## platinum vanadium tin sulfide PtV2SnS8 (P2/m, monoclinic)
rVV10 results
average volume per atom: 19.9 Å³ per atom